Calculated properties

Formula & Symmetry & Functional & Mass density [g/cm3] & Cohesive energy [eV/atom] & DOS at the Fermi level [per eV per atom] \\
\hline
Pt9Cu3B5 & P-62m & r2SCAN meta-GGA & 15.89 & 5.76 & 0.21 \\